Calculated properties

* Ag3NbS2TeSe in Cm, No. 8, (001) biaxial strain, ε = +1%: WC calculated band gap 1.3 eV
* BaMgAg2Au in Imm2, No. 44: DFT (PBEsol) longitudinal speed of sound in a polycrystal 3.088 km/s, transverse speed of sound in a polycrystal 1.431 km/s, elastic Debye temperature 166.6 K
* Cu2CdGeS4 in I-42m: PET-OMAD-S (machine-learned potential) shear modulus (Hill average) 26.83 GPa, Young's modulus (Hill average) 72.12 GPa, elastic constant C11 101.9 GPa, elastic constant C12 69.94 GPa, elastic constant C13 65.31 GPa, elastic constant C33 90.50 GPa
* MgCdHg4Te6 in P3m1, No. 156: PET-OMat-S (machine-learned potential) (remark: without LO-TO splitting) highest zone-center phonon frequency 245 cm⁻¹
* CdMoF6 in R-3, No. 148: DFT (PBEsol) lowest optical phonon at the zone centre (negative if imaginary) 86.46 cm⁻¹
* Hf2SiPTe2 in P-4m2, No. 115: rVV10 formation energy -0.7 eV per atom
* SrPtO3 in Cmcm, No. 63: WC mean electron effective mass 1.25 electron masses
* platinum dinitride in Pa-3, No. 205: r2SCAN meta-GGA lowest optical phonon at the zone centre (negative if imaginary) 179.4 cm⁻¹, mean electronic relative permittivity 17.78, long-wavelength refractive index (mean over directions) 4.216, birefringence (extraordinary less ordinary index) 0.000
* GaAl2BAs4 in Amm2, No. 38: DFT-LDA volume 20 Å³ per atom
* ordered Ba1.5Sr0.5CdS3 in Cm, No. 8: HSE06 hybrid DFT calculated smallest direct gap 3.120 eV
* Ge3SeTe2 in Immm, No. 71: rSCAN calculated smallest direct gap 0.172 eV
* Pd5AlGe in P4/mmm: optB88-vdW volume 16 Å³ per atom